According to DFT (r2SCAN), Zn2SnO4 (P4122) with Ti on 6.25% of the Zn sites (1.5×10²¹ cm⁻³) (periodic array of neutral dopants, site beside 6 O, at the undoped r2SCAN lattice, site symmetry 2, no spin-orbit coupling) (remark: not checked against measurements) has a Ti contribution to the conduction band minimum of 1.0 % and an energy of the minority-spin conduction band edge relative to the majority-spin edge of 0.014 eV.